| crystal | symmetry | method | result |
|---|---|---|---|
| CsReBrCl3 | Ama2 | r²SCAN+rVV10 | elastic constant (C11) 26.8 GPa; elastic constant (C12) 15.6 GPa; elastic constant (C13) 12.2 GPa; elastic constant (C22) 29.0 GPa; elastic constant (C23) 11.1 GPa; elastic constant (C33) 30.5 GPa |
| LaMg<sub>4</sub>Cu<sub>2</sub> intermetallic | #136 | DFT (r2SCAN) | volume 21.1 Å³/atom |